At the DFT (LDA) level, a thin (111)-oriented layer of CaF2 (calcium difluoride) (~9 Å thick, outermost F replaced by Cl) shows an electron affinity χ of 3.51 eV. As measured, the (110) surface of GaSb (F-43m) has an electron affinity of 4.06 eV (single crystal, (110) face, photoelectric threshold minus gap). At the DFT-PBE level, the (110) surface of zinc-blende GaSb in F-43m (8.6 Å film) shows an electron affinity χ of 3.89 eV. Measurements on CdSe (hexagonal, P63mc) find an electron affinity of 4.95 eV. According to DFT-PBEsol, a (10-10)-oriented wurtzite cadmium(II) selenide surface in P6_3mc (11.2-Å-thick slab) has an electron affinity χ of 4.56 eV. Measurements on CdTe (F-43m) find an electron affinity of 4.5 eV (300 K). According to DFT-PBE, a (110)-oriented zinc-blende cadmium(II) telluride surface (7.0-Å-thick slab) has an electron affinity χ of 3.82 eV. At the DFT (LDA) level, a (001)-oriented baddeleyite-type TaNO surface (7.6-Å-thick slab) shows an electron affinity χ of 5.44 eV. According to DFT-PBE, a (11-20)-oriented AuCu3OS surface in R3m (6.6-Å-thick slab) has an electron affinity χ of 4.19 eV. At the DFT-PBE level, a thin (11-20)-oriented layer of GaAl2Sb3 (~9 Å thick ({110} of the parent cubic lattice), outermost Sb replaced by P) shows an electron affinity χ of 4.36 eV. At the HSE06@PBE level, the (010) surface of KAgO2 in P21/c (3.7 Å film) shows an electron affinity χ of 2.31 eV. In the lab, SiO2 (amorphous) shows an electron affinity of 0.9 eV (298 K). According to DFT-PBEsol, a (110)-oriented surface of SiO2 (silicon(IV) oxide) in C222_1 (13.2-Å-thick slab) has an electron affinity χ of 4.54 eV. According to DFT-PBEsol, a two-dimensional structure of AsI3 (arsenous iodide) has an electron affinity χ of 3.91 eV. At the PBE+D3(BJ) level, a two-dimensional structure of Ga2TeSe in P3m1 (3L) (remark: doubtful) shows an electron affinity χ of 4.39 eV. At the PBE+D3(BJ) level, a (11-20)-oriented beta-copper monochloride surface (5.7-Å-thick slab) shows an electron affinity χ of 2.84 eV. In experiments on SnO (P4/nmm), the electron affinity is 3.8 eV (printed film about 4 nm thick, UPS). According to MS2, a sheet of alpha-SnO in P4/nmm (2 layers) has an electron affinity χ of 3.78 eV. According to DFT-PBEsol, a two-dimensional structure of Bi2OS2 has an electron affinity χ of 4.15 eV. At the DFT-PBE level, the (100) surface of In4AlP2As3 in C2 (18.7 Å film) shows an electron affinity χ of 3.30 eV. At the DFT-PBE level, a thin (101)-oriented layer of ZnGa2S4 (zinc gallium sulfide) (approximately 9 Å thick, indexed in the ordered unit cell, with O on the outermost S sites) shows an electron affinity χ of 4.13 eV.